We ran GGA-PBEsol on the yttrium magnesium oxide Y2MgO (#166) and found that its ρ_calc is 4.34 g/cc, its formation energy with respect to competing phases is 125 meV/atom and its density of states at the Fermi energy is 0.77 per eV per atom. When the strontium vanadium oxide SrV4O9 (#85) is calculated with PBEsol+DMFT at 600 K, the magnetic-ion character at the poorer band edge in DMFT, set to 0 if gapless or if a wide band determines the gap is 82 %.